First-principles data

PBE gives BaFe12B6 (R-3m) a volume of 10.8 Å³/atom. r²SCAN gives In₅AgTe₃ (P6̄2m) an E_form of -0.03 eV/atom. PBE predicts that VFe₂Al (Fm3̄m) (-1% equibiaxial strain in (110)) has a mass density of 6.828 g/cm3, a mean nearest-neighbour distance of 2.451 Å, a smallest first-neighbour distance of iron of 2.450 Å, a longest Fe bond length in the first coordination shell of 2.480 Å and a strain perpendicular to the (110) plane of 0.626 %. HSE06@PBE predicts that lanthanum lutetium oxide (LaLuO₃) (R3̄c) (under 12 GPa) has a computed E_g of 6.42 eV. Experimentally, LaLuO3 (perovskite, Pnma) at ambient pressure has an optical gap of 5.6 eV. PBE gives SnGeSi₄N₈ (Pm) (-2% equibiaxial strain in (001)) a computed E_g of 2.67 eV. r²SCAN gives AuNiB (Pmn2₁) (lattice parameters set to PdNiB values) an average DOS within approximately ±0.2 eV of the Fermi level of 0.223 states/eV per atom. r²SCAN gives Mg₂Zn₃O₅ (Cm) a volume of 11.8 Å³/atom. MACE-MPA-0+D3(BJ) (machine-learned potential) gives BiInTa₂Se₈ (P2) an E_form of -0.57 eV/atom.